Simulation summary

ordered Sn0.75Ge0.25O2 (space group Pmmm) (-1% (001) biaxial strain) was studied in HSE06@PBE, where its calculated band gap equals 2.8 eV.
Within PBE0, zinc-blende InP (space group F-43m) (uniaxial [110] strain of -1%) is found to have a calculated smallest direct gap of 1.977 eV. In experiments on unstrained InP (cubic (-43m), F-43m), the band gap is 1.35 eV.
Within GGA-PBEsol, ordered Hf0.5Zr0.25Ti0.25O2 (space group Pm) (uniaxial [010] strain of +1.6%) is found to have a volume of 11 Å³ per atom.
Within GGA-PBE, KBiHf2O6 (space group Pmm2) (remark: doubtful) is found to have a hole mass (harmonic mean over directions) of 1.659 m_e.
Within GGA-PBEsol, matlockite (PbFCl) (space group P4/nmm) (-0.75% biaxial strain in the (001) plane) is found to have an energy relative to the unstrained cell of 0.657 meV/atom and a mean in-plane stress, positive in tension of -0.603 GPa.
CsMnH3 (space group Pm-3m) was studied in GGA-PBEsol, where its volume equals 14 Å³ per atom.
Within PET-OMAD-S+D3(BJ) (machine-learned potential), BiSbSeTe2 (space group P21/m) is found to have a volume of 29 Å³ per atom.
In3As2Sb (space group P3m1) (uniaxial [11-20] strain of -0.75%) was studied in GGA-PBEsol, where its lattice constant a equals 4.415 Å, its lattice constant c equals 10.82 Å, its density equals 5.631 g/cm³, its mean distance to the nearest neighbour equals 2.662 Å, its shortest distance from Sb to its first shell of neighbours equals 2.758 Å and its longest distance from Sb to its first shell of neighbours equals 2.819 Å.
Within PET-OMAD-S (machine-learned potential), MgCd3S2Se2 (space group P3m1) is found to have a lowest optical phonon at the zone centre (negative if imaginary) of 27.96 cm⁻¹.
Within GGA-PBEsol, B2 MnPd (space group Pm-3m) (+1.5% biaxial strain in the (001) plane, other dimensions held) (remark: doubtful: the cells may differ in a second way, such as a distortion that only some of them made, so their differences needn't come from the stated change) is found to have a largest spin moment on one atom of 3.831 μB. Experiment gives unstrained MnPd (P4/mmm) an ordered moment of 4.4 μB (for Mn, neutron diffraction).
MgZnO2 (space group Cm) (-2.4% uniaxial strain along [010]) was studied in GGA-PBEsol (remark: doubtful), where its hole mass (harmonic mean over directions) equals 0.848 m_e.
LaTaN2O (space group Fmmm) (uniaxial [010] strain of -2%) was studied in r²SCAN (remark: doubtful), where its hole mass (harmonic mean over directions) equals 0.318 m_e.
Within MACE-MPA-0 (machine-learned potential), hexagonal Rb3As (+2% biaxial (0001) strain at constant perpendicular cell length) (remark: without LO-TO splitting) is found to have a highest zone-center phonon of 89 cm⁻¹.
Within GGA-PBE, MnFePt6 (space group P4/mmm) (+3% (001) biaxial strain) is found to have a density of states within about 0.2 eV of the Fermi level of 0.847 states/eV per atom, a spin polarisation near the Fermi level of 1.29 %, a largest spin moment on one atom of 3.864 μB, an energy relative to the unstrained cell of 20.00 meV/atom and a mean in-plane stress, positive in tension of 6.670 GPa.
Mg3Zn4O7 (space group Imm2) (strained +0.75% in shear between [010] and [100]) was studied in GGA-PBEsol, where its hole mass (harmonic mean over directions) equals 1.168 m_e, its energy relative to the unstrained cell equals 0.042 meV/atom and its shear stress equals 0.144 GPa.
Within SevenNet-l3i5 (machine-learned potential), Hf4VCN4 (space group R3m) is found to have a formation energy of -1.5 eV per atom.